Computed values

Task: estimate the harmonic transition-state theory on optB88-vdW//rev-vdW-DF2 result for the reaction H2* → 2 H* on Ru(10-15) precovered with 3.0 tmm per nm² (1.35 nm² cell, tmm: trimethylenemethane) (remark: the same calculation in rev-vdW-DF2 missed its lab check on clean surfaces' barriers; the search may have missed a lower arrangement of the layer; no saddle was found on the path).
Answer: log10 of the rate constant of the forward reaction in s⁻¹ at 200 °C 12.4, log10 of the rate constant of the forward reaction in s⁻¹ at 300 °C 12.6, log10 of the rate constant of the forward reaction in s⁻¹ at 400 °C 12.8, log10 of the reverse rate coefficient in s⁻¹ per surface site at 300 °C, for unit coverages of the reacting species 7.4 and log₁₀ of the reaction probability per gas-surface collision at 300 °C, without blocking by the layer -0.2

Q: What does harmonic transition-state theory on optB88-vdW//rev-vdW-DF2 give for the reaction CC(CF3)O* → CF3CO* + C* on Rh(100) (remark: the same calculation in rev-vdW-DF2 missed its lab check on barriers)?
A: The log10 of the rate constant of the forward reaction in s⁻¹ at 200 °C is 4.9, the log10 of the rate constant of the forward reaction in s⁻¹ at 300 °C is 6.3, the log10 of the rate constant of the forward reaction in s⁻¹ at 400 °C is 7.3 and the log10 of the reverse rate coefficient in s⁻¹ per surface site at 300 °C, for unit coverages of the reacting species is -3.5.

Task: estimate the harmonic transition-state theory on RPBE//rev-vdW-DF2 result for the ring-opening step cyclo[CCCHCHCH]* -> CCHCHCHC* on the Pt(111) surface.
Answer: log10 of the rate constant of the forward reaction in s⁻¹ at 200 °C 8.9, log10 of the rate constant of the forward reaction in s⁻¹ at 300 °C 9.7, log10 of the rate constant of the forward reaction in s⁻¹ at 400 °C 10.2 and log₁₀ of the backward rate constant kb (s⁻¹) at 300 °C -1.4

Q: What does harmonic transition-state theory on RPBE//rev-vdW-DF2 give for the reaction (CH3)3CNH2* → CH3C(CH2)(CH3)NH2* + H* on Mo(110) precovered with 10.7 CO per nm² (1.12 nm² cell) (remark: may be too fast, as any rise to the separated fragments isn't counted)?
A: The log10 of the rate constant of the forward reaction in s⁻¹ at 200 °C is -23.0, the log10 of the rate constant of the forward reaction in s⁻¹ at 300 °C is -17.4 and the log10 of the rate constant of the forward reaction in s⁻¹ at 400 °C is -13.4.

Task: estimate the harmonic transition-state theory on RPBE//rev-vdW-DF2 result for BHOC(CH3)(CHC(CH3)(O))* → acac* + BH* on Ir(100) (acac: acetylacetonate).
Answer: log10 of the rate constant of the forward reaction in s⁻¹ at 200 °C 6.4, log10 of the rate constant of the forward reaction in s⁻¹ at 300 °C 7.5, log10 of the rate constant of the forward reaction in s⁻¹ at 400 °C 8.3 and log10 of the reverse rate coefficient in s⁻¹ per surface site at 300 °C, for unit coverages of the reacting species 2.2

Task: estimate the harmonic transition-state theory on optB88-vdW//rev-vdW-DF2 result for the reaction SiH3N(CH3)2* → N(CH3)2* + SiH3* on Si-terminated TaSi2(10-12) precovered with 6.5 I per nm² (1.53 nm² cell) (remark: the same calculation in rev-vdW-DF2 missed its lab check on clean surfaces' barriers; the surface itself rearranges; an adsorbed state may be short-lived; it may split as it lands; the layer rearranges into a higher form than its reference, and a lower one may exist; the search may have missed a lower arrangement of the layer; may be too fast, as any rise to the separated fragments isn't counted).
Answer: log10 of the rate constant of the forward reaction in s⁻¹ at 200 °C -24.4, log10 of the rate constant of the forward reaction in s⁻¹ at 300 °C -18.5 and log10 of the rate constant of the forward reaction in s⁻¹ at 400 °C -14.4

Task: estimate the harmonic transition-state theory on r2SCAN+rVV10//rev-vdW-DF2 result for the reaction Zr(N(CH3)2)2* → Zr(CH3NCH2)(N(CH3)2)* + H* on Al-terminated D023-ZrAl3(110) (remark: the same calculation in rev-vdW-DF2 missed its lab check on barriers; the barrier may be too low, as DFT didn't follow the whole path).
Answer: log10 of the rate constant of the forward reaction in s⁻¹ at 200 °C 7.9, log10 of the rate constant of the forward reaction in s⁻¹ at 300 °C 8.8, log10 of the rate constant of the forward reaction in s⁻¹ at 400 °C 9.4 and log10 of the reverse rate coefficient in s⁻¹ per surface site at 300 °C, for unit coverages of the reacting species 8.5

Q: What does harmonic transition-state theory on rev-vdW-DF2 give for Cl loss from adsorbed NiCl2 to give NiCl* and Cl* on the Al/Ni termination of NiAl(110) after preadsorption of 7.5 CH3/nm² (in-plane cell area 0.94 nm²) (remark: this method missed its lab check on clean surfaces' barriers; the layer rearranges into a higher form than its reference, and a lower one may exist; the layer has a lower arrangement that the search missed; the saddle has no imaginary mode on a rigid slab; the barrier may be too low, as DFT didn't follow the whole path)?
A: The log10 of the rate constant of the forward reaction in s⁻¹ at 200 °C is 6.9, the log10 of the rate constant of the forward reaction in s⁻¹ at 300 °C is 7.9 and the log10 of the rate constant of the forward reaction in s⁻¹ at 400 °C is 8.6.